Calculated properties

SnZnCl6 (R-3); TASK; calculated bandgap 3.06 eV
HfTiMo2O10 (P-1), +2.4% uniaxial strain along [001], other dimensions held; r2SCAN+rVV10; calculated bandgap 2.62 eV
zinc monoxide (ZnO) (I4/m); BEEF-vdW; calculated bandgap 1.14 eV; vs experiment: ZnO (P63mc): band gap 3.37 eV (300 K)
C4H4N8O2 (P2_1/c); LDA; calculated bandgap 2.20 eV
GaCuSi2O6 (R3), +2% biaxial strain in (0001), no Poisson relaxation; HSE; calculated bandgap 2.06 eV
GaCuBeSe3 (Cc), biaxially strained by +0.5% in the (001) plane; HSE; calculated bandgap 2.11 eV
carbon diselenide (CSe2) (Cmce), 3 GPa; r²SCAN; calculated bandgap 1.43 eV
Ni2Pt7 (P-31m), collinear AFM, moments changing sign from one (11-20) plane to the next; MS-PBEl; calculated bandgap 0.00 eV
Ni7LaO12 (Im-3), 6 GPa; r²SCAN; calculated bandgap 0.00 eV
ZnCdMg2O4 (P3m1), +2.4% biaxial strain in (0001), no Poisson relaxation; evGW@r2SCAN; calculated bandgap 2.89 eV
B5P2AsSb2 (P1), ordered, space group P1, 44% unlike pairs; HSE; calculated bandgap 1.51 eV
PSb2Te4 (R-3m); HSE; calculated bandgap 0.00 eV
2H-niobium(IV) sulfide; r2SCAN+D3(BJ); calculated bandgap 0.00 eV; vs experiment: band gap 0 eV (2H, a metal, no gap)
UPt2Sn (P63/mmc), +1.6% biaxial strain in the (0001) plane; LDA; calculated bandgap 0.00 eV; vs experiment: unstrained UPt2Sn (ZrPt2Al type, P63/mmc): band gap 0 eV (a metal, no gap)
Pb3O4 (Pbam), +1% uniaxial strain along [100], other dimensions held; r2SCAN+rVV10; calculated bandgap 1.30 eV; vs experiment: Pb3O4 (P42/mbc): band gap 2.1 eV (n-type)
Nb2SSeTe2 (P3m1), P3m1 order with 8% unlike pairs; HSE06+D3(BJ); calculated bandgap 0.00 eV
Al5FeHf (P4/mmm); HSE; calculated bandgap 0.00 eV
Zn3AuPdNi (I4/mmm), biaxially strained by +1.5% in the (110) plane; HSEsol; calculated bandgap 0.00 eV
ZnPd2RuSc4 (R-3m); r2SCAN+rVV10; calculated bandgap 0.00 eV
FeCo2Ni2 (R3m), -1.5% biaxial strain in the (0001) plane; HSEsol; calculated bandgap 0.00 eV
Zn2Cd2SeTe3 (Pmm2); HSEsol; calculated bandgap 1.39 eV
ZnNiLa2O6 (C2/m); HSE; calculated bandgap 2.10 eV
RuTeCl (P1); N12 (remark: doubtful: the cells may differ in a second way, such as a distortion that only some of them made, so their differences needn't come from the stated change); calculated bandgap 0.00 eV
C7H5Br2NO2 (P-1), uniaxial strain ∥ [001]: -3%, transverse dimensions constant; DD-r2SCANH; calculated bandgap 4.94 eV
W2V3 (R-3m); LDA; calculated bandgap 0.00 eV
CrLi2Br4 (C2/m); GGA-PBEsol; calculated bandgap 0.32 eV
LaNaRb2F6 (I4/m); DD-PBE0; calculated bandgap 11.56 eV
H2InCl5 (P1), on the lattice of H2GaCl5; HSE06+D3; calculated bandgap 5.11 eV
C10H6O6 (C2/c), 1.5 GPa; r2SCAN+D4; calculated bandgap 2.41 eV
Bi2GeO5 (Cmc21), +3% biaxial strain in the (001) plane; EV93; calculated bandgap 3.00 eV; vs experiment: Bi2GeO5 (orthorhombic, Cmc21): optical gap 3.35 eV (powder, nanostructure, from absorption edge near 370 nm, nanosheet microflowers, UV-vis diffuse reflectance)
Bi2UO6 (P-3m1), biaxially strained by +2% in the (0001) plane; HSE; calculated bandgap 2.73 eV
Bi2In2Te3S3 (Pm); HSE06+D3; calculated bandgap 0.96 eV